Ra₂Na₃AgSi₂S₈ in P2, #3 / HSE (remark: doubtful: it includes the strain energy of another functional's geometry) / formation energy referenced to the I222 phases of RaAg₂SiS₄ and RaNa₂SiS₄: 0.392 meV atom⁻¹